Calculated properties

According to r2SCAN with HSE06's shift, amorphous Hf0.91La0.09O1.955 (remark: a learned potential made the glass) has a calculated band gap energy by the Tauc method of 5.55 eV and a n at 633 nm of 2.088.

At the r2SCAN with HSE06's shift level, amorphous Al0.48Y0.39Hf0.13O1.565 (remark: a learned potential made the glass) shows a calculated band gap energy by the Tauc method of 5.83 eV and a n at 633 nm of 1.881.

According to r2SCAN with HSE06's shift, amorphous Hf0.45Si0.36Mg0.13Al0.06O1.84 (remark: a learned potential made the glass) has a calculated band gap energy by the Tauc method of 5.92 eV and a n at 633 nm of 1.831.

According to r2SCAN with HSE06's shift, a-Si₀.₅P₀.₂₆B₀.₂₄Ox (remark: a learned potential made the glass) has a calculated band gap energy by the Tauc method of 7.80 eV and a n at 633 nm of 1.476.

According to r2SCAN with HSE06's shift, amorphous Al0.35Hf0.23Lu0.23Ti0.19O1.71 (remark: a learned potential made the glass) has a calculated band gap energy by the Tauc method of 4.55 eV and a n at 633 nm of 1.953.

At the r2SCAN with HSE06's shift level, amorphous Hf86Si8Lu6 oxide (remark: a learned potential made the glass) shows a calculated band gap energy by the Tauc method of 5.50 eV and a n at 633 nm of 2.038.

According to r2SCAN with HSE06's shift, amorphous In0.19Ge0.38Te0.43 (remark: a learned potential made the glass; this method failed a lab check: Tauc gap, between like materials) has a calculated band gap energy by the Tauc method of 0.264 eV.

According to r2SCAN with HSE06's shift, amorphous Ti54Al46 oxide (remark: a learned potential made the glass) has a calculated band gap energy by the Tauc method of 4.10 eV and a n at 633 nm of 2.139.

According to r2SCAN with HSE06's shift, amorphous HfAlZrOxNy (Hf:Al:Zr = 68:18:14, O:N = 82:18) (remark: a learned potential made the glass) has a calculated band gap energy by the Tauc method of 4.23 eV and a n at 633 nm of 2.196.

At the r2SCAN with HSE06's shift level, amorphous Ge0.52Ti0.3Hf0.18O2 (remark: a learned potential made the glass) shows a calculated band gap energy by the Tauc method of 4.42 eV and a n at 633 nm of 1.929.

At the r2SCAN with HSE06's shift level, amorphous As0.07Sb0.23Te0.41S0.29 (remark: a learned potential made the glass; this method failed a lab check: Tauc gap, between like materials) shows a calculated band gap energy by the Tauc method of 0.836 eV.

According to r2SCAN with HSE06's shift, amorphous SiYMgAlOxNy (Si:Y:Mg:Al = 52:21:17:10, O:N = 80:20) (remark: a learned potential made the glass) has a calculated band gap energy by the Tauc method of 5.25 eV and a n at 633 nm of 1.773.

According to r2SCAN with HSE06's shift, amorphous Hf88Al7Si5 oxide (remark: a learned potential made the glass) has a calculated band gap energy by the Tauc method of 5.63 eV and a n at 633 nm of 2.033.

According to r2SCAN with HSE06's shift, amorphous Si78Al22 oxynitride with 51% N (remark: a learned potential made the glass) has a calculated band gap energy by the Tauc method of 5.24 eV and a n at 633 nm of 1.815.

According to r2SCAN with HSE06's shift, amorphous SiCaZrOxNy (Si:Ca:Zr = 58:28:14, O:N = 74:26) (remark: a learned potential made the glass) has a calculated band gap energy by the Tauc method of 4.40 eV and a n at 633 nm of 1.817.

At the r2SCAN with HSE06's shift level, amorphous Sb0.32Te0.55Se0.13 (remark: a learned potential made the glass; this method failed a lab check: Tauc gap, between like materials) shows a calculated band gap energy by the Tauc method of 0.726 eV.

At the r2SCAN with HSE06's shift level, amorphous Hf0.65Ga0.35O1.825 (remark: a learned potential made the glass) shows a calculated band gap energy by the Tauc method of 5.24 eV and a n at 633 nm of 2.023.

At the r2SCAN with HSE06's shift level, amorphous Ge0.39Te0.54Se0.07 (remark: a learned potential made the glass; this method failed a lab check: Tauc gap, between like materials) shows a calculated band gap energy by the Tauc method of 0.419 eV.

At the r2SCAN with HSE06's shift level, amorphous Si0.5Al0.3Ge0.2O1.85 (remark: a learned potential made the glass) shows a calculated band gap energy by the Tauc method of 5.67 eV and a n at 633 nm of 1.543.

According to r2SCAN with HSE06's shift, amorphous SiAlOxNy (Si:Al = 52:48, O:N = 60:40) (remark: a learned potential made the glass) has a calculated band gap energy by the Tauc method of 4.98 eV and a n at 633 nm of 1.784.

According to r2SCAN with HSE06's shift, amorphous Al59Hf41 oxide (remark: a learned potential made the glass) has a calculated band gap energy by the Tauc method of 5.81 eV and a n at 633 nm of 1.876.

At the r2SCAN with HSE06's shift level, amorphous Si66B25Li9 oxide (remark: a learned potential made the glass) shows a calculated band gap energy by the Tauc method of 7.66 eV and a n at 633 nm of 1.486.

According to r2SCAN with HSE06's shift, amorphous La0.54Zr0.39Si0.07O1.73 (remark: a learned potential made the glass) has a calculated band gap energy by the Tauc method of 5.31 eV and a n at 633 nm of 2.057.

At the r2SCAN with HSE06's shift level, amorphous Ge30Te49Se21 (remark: a learned potential made the glass; this method failed a lab check: Tauc gap, between like materials) shows a calculated band gap energy by the Tauc method of 0.797 eV.